{"compound": "prereaction complex for HfCl4(g) + Si(NH2)4(g) → Hf(NH2)Cl3(g) + SiCl(NH2)3(g)", "system": "singlet; second reactant: a molecular model of an amino group; surface modeled: silicon nitride", "method": "ωB97X-D3(BJ)", "Si-Cl distance (bond that the reaction forms) [Å]": 3.45, "Si-Cl Mayer bond order (bond that the reaction forms)": 0.05}
{"compound": "3C-SiC", "system": "W substitutional on Si, lowest-energy configuration for each charge state", "method": "HSE06 hybrid DFT", "remark": "not checked against measurements", "transition level above valence band (+1/0) [eV]": 1.76, "pressure coefficient of the transition level's height above the valence band (+1/0) [meV/GPa]": 9, "pressure coefficient of the transition level's depth below the conduction band (+1/0) [meV/GPa]": -12, "measured": "SiC (4H, P63mc): defect level below the conduction band 1.45 eV (for W, deep donor (+/0), approximate optical photoionization threshold, photo-induced absorption threshold)"}
{"compound": "I41/amd TiO2 (anatase) as a freestanding (100) slab 12 cation layers thick", "system": "zero adsorbate coverage", "method": "r²SCAN+rVV10", "remark": "not checked against measurements; the k-mesh can miss a band edge", "electron affinity (from the bulk band edge, face with the higher vacuum level) [eV]": 4.88, "electron affinity (from the bulk band edge, face with the lower vacuum level) [eV]": 4.85}
{"compound": "amorphous Si3N4 with 4.3 NH2 and 4.3 NH per nm²", "system": "reaction [C4H10O3Si]H* + Hf(NMe2)4 → [C4H10O3Si]Hf(NMe2)3* + HNMe2 (Hf(NMe2)4 = tetrakis(dimethylamido)hafnium) at a full inhibitor layer of butyltrihydroxysilane (bound by Si(nBu)(OH)3 + NH2* → SiC4H11O3* + NH3; 3.4 per nm²), less one molecule per cell,, 1.16 nm² cell, gas at 10 Pa", "method": "transition-state theory on HSE06-D3(BJ)//r²SCAN+rVV10", "remark": "not checked against measurements; an unconfirmed saddle; its edge-sharing tetrahedra may be unusually reactive; one patch of a glass that a learned potential made; the reference layer relaxed to a lower form; the slab has a lower form; with estimated vibrations", "Arrhenius activation energy of the reaction from the adsorbed state (250 °C) [eV]": 0.12, "log10 of the rate constant of the reaction from the adsorbed state in s⁻¹ (250 °C)": 8.4, "log10 of the reverse rate constant in s⁻¹ (250 °C)": 8.1, "log10 of the reaction probability per collision (250 °C)": -0.1}
{"compound": "Ni_2 on ML 1T-HfS2", "system": "lowest-energy structure found, unreacted with the surface", "method": "r²SCAN+rVV10", "remark": "this method missed its lab check", "binding energy per atom against isolated adatoms (positive if bound) [eV]": -0.41, "energy to detach one atom as an isolated adatom [eV]": -0.81, "energy per atom relative to the bulk metal [eV]": 1.03, "binding energy per atom against free atoms (positive if bound) [eV]": 3.81}
{"compound": "Ru", "space_group": "P6_3/mmc", "system": "Zr solute–vacancy exchange jump into a neighboring Ru site, jump vector (0.33, 0.67, 0.5) in fractional coordinates, jump length 2.64 Å", "method": "r²SCAN + a wind-force scattering model", "remark": "this method missed its lab check; its sign is often wrong in transition metals", "electron-wind coefficient K, the wind's effective charge times the resistivity (negative if pushed along the electron flow) (current along the jump) [μΩ cm]": 82, "electron-wind coefficient K, the wind's effective charge times the resistivity (negative if pushed along the electron flow) (current along c) [μΩ cm]": 73, "electron-wind coefficient K, the wind's effective charge times the resistivity (negative if pushed along the electron flow) (current across c) [μΩ cm]": 98}
{"compound": "amorphous SiO2 with a methylated surface, used as a model of SiOCH, having 2.8 Si-CH3 and 1.4 OH per square nanometer", "system": "B2H6 adsorbed, A = 1.45 nm², P = 10 Pa", "method": "transition-state theory on ωB97M-V//r²SCAN+rVV10", "remark": "not checked against measurements; one patch of a glass that a learned potential made; the slab may have a lower form", "log10 of the equilibrium fractional coverage by the intact molecule, ignoring reactions (250 °C)": -6.9}
{"compound": "InGaZnO4", "space_group": "P2/m", "system": "native O interstitial, ordered cation arrangement, net magnetization 1 μB (q = -1), 0 μB (q = -2)", "method": "HISS", "remark": "one charge is never the lowest (negative U); such barriers missed their lab check, and real ones can be far lower", "classical capture barrier from the configuration-coordinate curves (electron capture at charge -1) [eV]": 0.07, "Marcus capture barrier (electron capture at charge -1) [eV]": 0.03, "Marcus capture barrier (hole capture at charge -2) [eV]": 0.15}
{"compound": "dissociative ionization of gaseous Ru(C2H4)(CO) by electron impact to give Ru(CO) + C2H4⁺ + 2 e⁻", "method": "B2GP-PLYP-D3(BJ)//ωB97X-D3(BJ)", "remark": "not checked against measurements; a ground state's spin is unsure", "thermochemical threshold energy at 0 K [eV]": 12.00}
{"compound": "clean (-111) surface of monoclinic HfO2", "system": "one impact of a neutral 25 eV Ar atom, incident along the normal, on a line that passes 0.80 Å from O 1.2 Å below the top and 1.59 Å from Hf 1.2 Å below the top, slab at 0 K", "method": "r²SCAN molecular dynamics", "remark": "not checked against measurements; one trajectory, not a mean", "number of the slab's bonds left broken (between the atoms that remain, after relaxing)": 2, "number of new bonds in the slab (between the atoms that remain, after relaxing)": 1}
{"compound": "gas-phase dissociation Ti(NMe2)(OH)2 → Ti(NMe2)(OH) + OH", "method": "B2GP-PLYP-D3(BJ)//ωB97X-D3(BJ)", "remark": "not checked against measurements", "bond dissociation energy at 0 K [eV]": 5.31}
{"compound": "gaseous Nb(NtBu)F2⁻", "system": "singlet, anion of: (tert-butylimido)difluoroniobium", "method": "ωB97X-D3(BJ)", "zero-point energy [eV]": 3.527}
{"compound": "TaBr5 + SiH3 → TaBr4 + SiH3Br (abstraction, gas phase)", "method": "r²SCAN-D4//ωB97X-D3(BJ)", "remark": "the same calculation in ωB97M-V missed its lab check on transition metals' reaction enthalpies; strong spin-orbit coupling is left out", "reaction enthalpy at 298 K [kJ/mol]": -93.7}
{"compound": "wurtzite GaN", "space_group": "P63mc", "system": "interstitial Ag", "method": "r²SCAN with HSE06 band edges", "remark": "a lower state may be missing; a further charge may be stable", "highest stable charge [e]": 1, "lowest stable charge [e]": 0.00}
{"compound": "amorphous In-Ga-Zn oxide (In:Ga:Zn = 4:1:1)", "system": "In atom (bonded to 4 O; 2.72 Å from the defect) at interstitial H (charge +1; as a hydroxyl; nearest metals In at 2.6 Å, In at 2.6 Å, In at 2.7 Å, In at 3.2 Å and In at 3.5 Å)", "method": "r2SCAN meta-GGA", "remark": "not checked against measurements; a learned potential made the glass; the structure isn't a minimum in HSE06; without the cell's charged background, about 0.2 eV higher per unit of positive charge; with the core hole its sign may differ", "initial-state In 1s binding-energy shift (relative to its element's mean in the defect-free film) [eV]": 0.69, "initial-state In 1s binding-energy shift (relative to the same atom without the defect) [eV]": -0.01}
{"compound": "HfO2 + 6.25 at.% Ce (cation basis), orthorhombic Pbca, antipolar", "system": "on a (111) polar-phase template at -3% epitaxial strain, in its own energetically favored orientation, one Hf30Ce2O64 quasirandom configuration", "method": "DFT (PBEsol)", "remark": "not checked against measurements", "calculated band gap (counting any defect levels) [eV]": 2.4}